GaHf2(CN2)N3 (#187) was studied in G0W0@r2SCAN, where its G0W0 onset of fast impact ionisation for electrons equals 5.9 eV, its calculated E_g (G0W0, as used in the ionization rates) equals 3.27 eV, its onset energy of fast impact ionization for holes (G0W0) equals 6.2 eV and its hot-electron lifetime 15 eV above the conduction band edge (G0W0) equals 0.68 fs. Within G0W0@r2SCAN, Ba2PbTiO6 (#38) is found to have a G0W0 onset of fast impact ionisation for electrons of 11.0 eV, a calculated E_g (G0W0, as used in the ionization rates) of 1.85 eV, an onset energy of fast impact ionization for holes (G0W0) of 3.7 eV and a hot-electron lifetime 15 eV above the conduction band edge (G0W0) of 1.53 fs. Na2CdGeO4 (#31) was studied in G0W0@r2SCAN, where its G0W0 onset of fast impact ionisation for electrons equals 11.3 eV, its calculated E_g (G0W0, as used in the ionization rates) equals 4.62 eV, its onset energy of fast impact ionization for holes (G0W0) equals 17.1 eV and its hot-electron lifetime 15 eV above the conduction band edge (G0W0) equals 2.45 fs. Ba6Sn2NBr (#14) was studied in G0W0@r2SCAN, where its G0W0 onset of fast impact ionisation for electrons equals 2.1 eV, its onset energy of fast impact ionization for holes (G0W0) equals 5.4 eV, its hot-electron lifetime 15 eV above the conduction band edge (G0W0) equals 0.34 fs and its calculated E_g (G0W0, as used in the ionization rates) equals 1.09 eV. Within G0W0@r2SCAN, In2ZrSe3 (#11) is found to have a G0W0 onset of fast impact ionisation for electrons of 3.5 eV, a calculated E_g (G0W0, as used in the ionization rates) of 0.56 eV, an onset energy of fast impact ionization for holes (G0W0) of 3.7 eV and a hot-electron lifetime 15 eV above the conduction band edge (G0W0) of 0.43 fs. HfI2 (#194) was studied in G0W0@r2SCAN, where its G0W0 onset of fast impact ionisation for electrons equals 2.8 eV, its calculated E_g (G0W0, as used in the ionization rates) equals 0.75 eV, its onset energy of fast impact ionization for holes (G0W0) equals 4.9 eV and its hot-electron lifetime 15 eV above the conduction band edge (G0W0) equals 0.50 fs. Within G0W0@r2SCAN, CdSnI6 (#146) is found to have a G0W0 onset of fast impact ionisation for electrons of 7.6 eV, an onset energy of fast impact ionization for holes (G0W0) of 2.4 eV, a hot-electron lifetime 15 eV above the conduction band edge (G0W0) of 0.85 fs and a calculated E_g (G0W0, as used in the ionization rates) of 2.11 eV. Within G0W0@r2SCAN, ZrCl2 (#194) is found to have a G0W0 onset of fast impact ionisation for electrons of 3.7 eV, a calculated E_g (G0W0, as used in the ionization rates) of 1.52 eV, an onset energy of fast impact ionization for holes (G0W0) of 6.2 eV and a hot-electron lifetime 15 eV above the conduction band edge (G0W0) of 0.51 fs. Within G0W0@r2SCAN, TiBr2 (#194) is found to have a G0W0 onset of fast impact ionisation for electrons of 2.3 eV, an onset energy of fast impact ionization for holes (G0W0) of 4.4 eV, a hot-electron lifetime 15 eV above the conduction band edge (G0W0) of 0.42 fs and a calculated E_g (G0W0, as used in the ionization rates) of 1.00 eV. Ba3Sn2O5S2 (#123) was studied in G0W0@r2SCAN, where its G0W0 onset of fast impact ionisation for electrons equals 11.1 eV, its calculated E_g (G0W0, as used in the ionization rates) equals 2.01 eV, its onset energy of fast impact ionization for holes (G0W0) equals 5.6 eV and its hot-electron lifetime 15 eV above the conduction band edge (G0W0) equals 1.68 fs. CdTiSnSe4Br2 (#156) was studied in G0W0@r2SCAN, where its G0W0 onset of fast impact ionisation for electrons equals 4.6 eV, its calculated E_g (G0W0, as used in the ionization rates) equals 0.91 eV, its onset energy of fast impact ionization for holes (G0W0) equals 3.1 eV and its hot-electron lifetime 15 eV above the conduction band edge (G0W0) equals 0.62 fs. InMoTe3 (#6) was studied in G0W0@r2SCAN, where its G0W0 onset of fast impact ionisation for electrons equals 3.5 eV, its onset energy of fast impact ionization for holes (G0W0) equals 3.3 eV, its hot-electron lifetime 15 eV above the conduction band edge (G0W0) equals 0.49 fs and its calculated E_g (G0W0, as used in the ionization rates) equals 1.19 eV. CdTiSnS4Cl2 (#156) was studied in G0W0@r2SCAN, where its G0W0 onset of fast impact ionisation for electrons equals 5.7 eV, its calculated E_g (G0W0, as used in the ionization rates) equals 1.56 eV, its onset energy of fast impact ionization for holes (G0W0) equals 3.3 eV and its hot-electron lifetime 15 eV above the conduction band edge (G0W0) equals 0.65 fs. Within G0W0@r2SCAN, Li3Ca4NbSi4 (P-43m) is found to have a G0W0 onset of fast impact ionisation for electrons of 2.3 eV, a calculated E_g (G0W0, as used in the ionization rates) of 0.63 eV, an onset energy of fast impact ionization for holes (G0W0) of 1.6 eV and a hot-electron lifetime 15 eV above the conduction band edge (G0W0) of 0.27 fs.